Task: estimate the PBEsol on HSE06 geometries result for a Si dangling bond (backed by one Ge, one O and one Si) with Al in place of the Si (charge 0; 0.7 Å into the Si0.75Ge0.25 from the Si0.75Ge0.25/SiO2 interface at the channel's upper face; nearest its centre are Al at 0.0 Å, O at 1.7 Å and Si at 2.4 Å) in a stack of HfO2/SiO2/Si0.75Ge0.25(001) (channel strained to Si) (remark: atoms' shifts narrowly missed their lab check; one small model of the interface; the alloy is an ordered stand-in).
Answer: change in Si 2p binding energy on introducing the defect (initial-state model, 3-atom average for the lower-valued of 2 kinds of site 4.0 Å from the defect centre) -0.04 eV and initial-state Si 2p core-electron binding energy shift (ΔCEBE) induced by the defect on one atom lying 4.0 Å from its centre, the higher in value of 2 classes at that radius 0.11 eV

Q: What does PBEsol on HSE06 geometries give for a Si dangling bond (backed by two O and one Si) with added NH2 (charge 0; 1.7 Å into the amorphous SiO2 from the interface; nearest its centre are N at 0.3 Å, H at 1.1 Å and H at 1.1 Å) in a stack of SiO2/Si(110) stack (remark: atoms' shifts narrowly missed their lab check; one small model of the interface)?
A: The initial-state Si 2p binding energy shift due to the defect, for a single atom 1.5 Å from the defect centre is 0.04 eV, the initial-state O 1s binding energy shift due to the defect, for a single atom 2.5 Å from the defect centre is 0.03 eV, the initial-state O 1s binding energy shift due to the defect, for a single atom 2.6 Å from the defect centre is 0.02 eV, the initial-state Si 2p binding energy shift due to the defect, for a single atom 2.8 Å from the defect centre is 0.00 eV, the initial-state O 1s binding energy shift due to the defect, for a single atom 2.9 Å from the defect centre is 0.18 eV and the initial-state O 1s binding energy shift due to the defect, for a single atom 3.0 Å from the defect centre is -0.15 eV.

Q: What does PBEsol on HSE06 geometries give for Si on C's site (charge 0; 3.7 Å into the 4H-SiC from the interface; nearest its centre are Si at 0.0 Å, Si at 2.2 Å and Si at 2.2 Å) in a stack of SiO2/4H-SiC(11-20) stack (remark: atoms' shifts narrowly missed their lab check; one small model of the interface)?
A: The defect-induced initial-state Si 2p binding-energy shift averaged over 4 atoms 2.2 Å from the defect center is -0.49 eV, the change in C 1s binding energy on introducing the defect (initial-state model, 5-atom average for the lower-valued of 2 kinds of site 3.1 Å from the defect centre) is 0.01 eV, the initial-state C 1s core-electron binding energy shift (ΔCEBE) induced by the defect on one atom lying 3.1 Å from its centre, the higher in value of 2 classes at that radius is 0.11 eV, the initial-state Si 2p binding energy shift due to the defect, for a single atom 3.1 Å from the defect centre is 0.18 eV and the defect-induced initial-state C 1s binding-energy shift averaged over 5 atoms 3.2 Å from the defect center is 0.01 eV.